DFT results

r2SCAN run on HgAg2SiO4 [Fmm2] (remark: no self-trapped carrier was found) finished: energy gain on self-trapping of an excess electron = 0.00 eV